First-principles data

Crystal & Space group & System & Method & Result \\
\hline
Fe2Pt2PdNi3 & Pmm2 & - & PBEsol & total magnetic moment per atom 1.16 μB/atom \\
Cl$_{6}$Cs$_{2}$LiSb & P4/mmm & on the lattice of Cs2LiSbBr6 & PBE & theoretical band gap 0.67 eV \\